Computed values

trigonal Pr2O3(01-11)/orthorhombic Si2N2O(100) stack
functional: r2SCAN+rVV10 with HSE06 band edges
remark: 4f levels left out
VBO (film − the substrate): -0.0546 eV
CBO (film − the substrate): -1.51 eV

Hg0.25Cd0.6875Mg0.0625Te/InSb interface, coherently strained to (110)-oriented InSb
functional: HSE06 + SOC
remark: this method failed a lab check: barrier for electrons
CBO (second layer − the first layer): -0.261 eV

P4/nmm BiOF(001) on P-4m2 InGaAs2(001) [zincblende (100)]
functional: r2SCAN+rVV10
separation work: 0.431 J/m²
shortest interfacial contact distance: 2.07 Å
potential step due to the interface dipole: -0.847 eV

Aea2 Si2CN4(100) on Pnma SrCaSn(100)
functional: r2SCAN+rVV10
separation work: 1.45 J/m²
shortest interfacial contact distance: 2.28 Å
potential step due to the interface dipole: 1.80 eV